Calculated properties

PBEsol+SOC gives AmCl3 in P63/m a net magnetization of 1.4 μB per atom.
LDA (VWN) predicts that V₂MnCo₉ in P4/mmm has a density of states within about 0.4 eV of the Fermi energy of 1.326 states/eV per atom.
LDA gives the NiBi₂O₆ (001) surface in P4₂/mnm (9.8-Å-thick slab) an E_vac − EF of 5.3 eV.
rev-vdW-DF2 gives a 2D sheet of SbNbSe₄ in C2/m (1L nanosheet) a calculated band gap Eg of 0.0 eV.